Simulation summary

H-passivated Si(110) (initially one H per top-layer Si) with HCl added at a coverage of 2.4 nm⁻², recoil ejection of Cl from the surface, T = 0 K, cell area A = 1.25 nm², E_recoil = 9.322 eV, outward and ⊥ surface, Cl bound to 1 surface Si, height −1.01 Å relative to the topmost atom, single trajectory
functional: r²SCAN molecular dynamics
instantaneous restoring force experienced by Cl at time 7.6 fs: 0.95 eV/Å
instantaneous restoring force experienced by Cl at time 15.4 fs: 1.79 eV/Å
instantaneous restoring force experienced by Cl at time 22.2 fs: 2.21 eV/Å
instantaneous restoring force experienced by Cl at time 30.88 fs: 2.37 eV/Å
instantaneous restoring force experienced by Cl at time 40.28 fs: 2.26 eV/Å
instantaneous restoring force experienced by Cl at time 50.56 fs: 1.95 eV/Å

initially bare amorphous HfO2, then modified (O replaced by 2 Cl: 0.8 per nm²), recoil ejection of Cl from the surface, kick along the outward normal to the Cl atom, which has 2 Cl-Hf bonds to the surface and lies 0.44 Å below the highest atom, 1.19 nm² cell at 0 K, one trajectory after a recoil of 7.342 eV
functional: r²SCAN molecular dynamics
remark: the fragment may still share charge with the slab where its flight was stopped; a learned potential made the glass
instantaneous restoring force experienced by Cl at time 8.53 fs: 1.97 eV/Å
instantaneous restoring force experienced by Cl at time 17.82 fs: 2.14 eV/Å
instantaneous restoring force experienced by Cl at time 26.27 fs: 1.86 eV/Å
instantaneous restoring force experienced by Cl at time 37.38 fs: 1.50 eV/Å
instantaneous restoring force experienced by Cl at time 49.59 fs: 1.15 eV/Å
instantaneous restoring force experienced by Cl at time 62.9 fs: 0.85 eV/Å